formula & symmetry & system & functional & mean outward shift of the defect site's first shell of neighbours [Å] & largest shift of a host atom [Å] \\
\hline
tetragonal Ba$_2$GeBi$_5$ & I4mm, no. 107 & neutral v$_{Bi}$ center (12-fold site), 32-atom cell & r2SCAN & -0.035 & 0.247 \\
monoclinic Ag$_5$SnSe$_6$ & C2/m, no. 12 & neutral v$_{Ag}$ center (site 1 of 3), 36-atom cell & r2SCAN & 0.086 & 0.117 \\